Calculated properties

[PBEsol] Pd, film with its surfaces parallel to the (001) planes, about 10 Å thick, with Cu for the outermost Pd: work function = 4.59 eV
[RPBE] GeMgMn(100) surface (space group P4/nmm, No. 129), 7.8 Å film: work function = 4.06 eV